Calculated properties

ScRuSb2 (space group P4/nmm) by r2SCAN meta-GGA -> mean Sc Bader volume 11.9 Å3, mean Ru Bader volume 19.3 Å3, mean Sb Bader volume 26.6 Å3
FeGa3Mg2 (space group Cmcm, #63) by r2SCAN meta-GGA -> mean Mg Bader volume 6.4 Å3, mean Fe Bader volume 17.7 Å3, mean Ga Bader volume 22.3 Å3
Au2PdGa (space group P4/mmm) by r2SCAN meta-GGA -> mean Au Bader volume 18.2 Å3, mean Pd Bader volume 15.8 Å3, mean Ga Bader volume 12.5 Å3
LaPdCd2 (space group Cmcm) by r2SCAN meta-GGA -> mean La Bader volume 23.4 Å3, mean Pd Bader volume 22.4 Å3, mean Cd Bader volume 23.6 Å3
MgNi3P2 (space group C2/m, #12) by r2SCAN meta-GGA -> mean Mg Bader volume 5.6 Å3, mean Ni Bader volume 11.8 Å3, mean P Bader volume 17.0 Å3
Ra2EuBiO6 (space group R-3) by r2SCAN meta-GGA -> mean Ra Bader volume 26.8 Å3, mean Eu Bader volume 14.4 Å3, mean Bi Bader volume 12.2 Å3, mean O Bader volume 14.6 Å3
F6NpSr (space group Fm-3m, #225) by r2SCAN+U -> mean Sr Bader volume 17.9 Å3, mean Np Bader volume 17.0 Å3, mean F Bader volume 18.6 Å3
Al6Ir5La3 (space group Pmmn, #59) by r2SCAN meta-GGA -> mean La Bader volume 20.2 Å3, mean Ir Bader volume 31.1 Å3, mean Al Bader volume 7.9 Å3
AlMgPd (space group Pbcm, #57) by r2SCAN meta-GGA -> mean Mg Bader volume 6.6 Å3, mean Pd Bader volume 33.3 Å3, mean Al Bader volume 11.4 Å3
phosphorus oxynitride (PON) (space group Cc, #9) by r2SCAN meta-GGA -> mean P Bader volume 3.1 Å3, mean O Bader volume 13.8 Å3, mean N Bader volume 16.9 Å3
Ge2PdRhSr (space group P4/nmm, #129) by r2SCAN meta-GGA -> mean Sr Bader volume 17.7 Å3, mean Rh Bader volume 20.2 Å3, mean Pd Bader volume 21.9 Å3, mean Ge Bader volume 18.2 Å3
PtSc3Zn (space group Cmcm, #63) by r2SCAN meta-GGA -> mean Sc Bader volume 13.6 Å3, mean Pt Bader volume 31.6 Å3, mean Zn Bader volume 22.3 Å3
TaGeAs (space group P4/nmm) by r2SCAN meta-GGA -> mean Ta Bader volume 14.1 Å3, mean Ge Bader volume 16.5 Å3, mean As Bader volume 20.2 Å3
Mg4Pd2InAl (space group P-6m2) by r2SCAN meta-GGA -> mean Mg Bader volume 7.2 Å3, mean Pd Bader volume 39.3 Å3, mean In Bader volume 26.5 Å3, mean Al Bader volume 17.8 Å3
Cs2B2S7 (space group C2/c) by r2SCAN+rVV10 -> mean Cs Bader volume 38.3 Å3, mean B Bader volume 3.5 Å3, mean S Bader volume 28.9 Å3
AgAl3Pd12 (space group P4/mmm, #123) by r2SCAN meta-GGA -> mean Pd Bader volume 16.6 Å3, mean Ag Bader volume 15.0 Å3, mean Al Bader volume 7.1 Å3
AgMg4Sr (space group Pmma, #51) by r2SCAN meta-GGA -> mean Sr Bader volume 23.5 Å3, mean Mg Bader volume 19.2 Å3, mean Ag Bader volume 56.1 Å3
CuSbSnTe3 (space group P21/m, #11) by r2SCAN+rVV10 -> mean Cu Bader volume 15.1 Å3, mean Sn Bader volume 26.5 Å3, mean Sb Bader volume 25.5 Å3, mean Te Bader volume 36.6 Å3
Eu2Ga9Ir3 (space group Cmcm, #63) by r2SCAN meta-GGA -> mean Eu Bader volume 17.9 Å3, mean Ir Bader volume 22.6 Å3, mean Ga Bader volume 15.0 Å3
Au2CuPd (space group P4/mmm, #123) by r2SCAN meta-GGA -> mean Pd Bader volume 15.4 Å3, mean Cu Bader volume 11.3 Å3, mean Au Bader volume 17.6 Å3
Ag3Ge2SiY3 (space group P-62m, #189) by r2SCAN meta-GGA -> mean Y Bader volume 15.9 Å3, mean Ag Bader volume 21.1 Å3, mean Ge Bader volume 25.8 Å3, mean Si Bader volume 21.0 Å3
MgTiN2 (space group Pnma) by r2SCAN meta-GGA -> mean Mg Bader volume 4.8 Å3, mean Ti Bader volume 8.0 Å3, mean N Bader volume 16.5 Å3
AcBr8Na5 (space group I-4, #82) by r2SCAN+rVV10 -> mean Na Bader volume 10.1 Å3, mean Ac Bader volume 24.1 Å3, mean Br Bader volume 39.2 Å3
InO3Si (space group P-31m, #162) by r2SCAN meta-GGA -> mean In Bader volume 22.6 Å3, mean Si Bader volume 2.5 Å3, mean O Bader volume 13.3 Å3
I8Pb3Sr (space group R-3m, #166) by r2SCAN+rVV10 -> mean Sr Bader volume 20.3 Å3, mean Pb Bader volume 26.8 Å3, mean I Bader volume 51.6 Å3
CaIn2Pt (space group Cmcm, #63) by r2SCAN meta-GGA -> mean Ca Bader volume 14.3 Å3, mean Pt Bader volume 28.0 Å3, mean In Bader volume 24.2 Å3
EuI6Na3 (space group C2, #5) by r2SCAN+rVV10 -> mean Na Bader volume 10.0 Å3, mean Eu Bader volume 19.8 Å3, mean I Bader volume 54.2 Å3
AsLaNRh (space group P4/nmm, #129) by r2SCAN meta-GGA -> mean La Bader volume 20.5 Å3, mean Rh Bader volume 17.1 Å3, mean As Bader volume 15.1 Å3, mean N Bader volume 15.5 Å3
Ba5ZnIn2 (space group Pbam) by r2SCAN meta-GGA -> mean Ba Bader volume 35.4 Å3, mean Zn Bader volume 44.8 Å3, mean In Bader volume 55.9 Å3
C18H10F12I2N2 (space group P-1, #2) by r2SCAN+rVV10 -> mean C Bader volume 8.5 Å3, mean H Bader volume 6.5 Å3, mean N Bader volume 14.8 Å3, mean I Bader volume 43.9 Å3, mean F Bader volume 14.2 Å3
LaCu3Al5 (space group Cmcm) by r2SCAN meta-GGA -> mean La Bader volume 23.9 Å3, mean Cu Bader volume 25.0 Å3, mean Al Bader volume 11.3 Å3
MoSb2Ti8 (space group Immm, #71) by r2SCAN meta-GGA -> mean Ti Bader volume 13.7 Å3, mean Mo Bader volume 26.9 Å3, mean Sb Bader volume 30.3 Å3